{"compound": "O diffusion within the Σ5 symmetric tilt grain boundary with (310) boundary plane and [001] tilt axis in fcc Rh", "method": "r2SCAN", "remark": "this method missed its lab check", "ΔE_seg (reference: most stable solute site in bulk Rh, negative = segregation favored) [eV]": -1.34}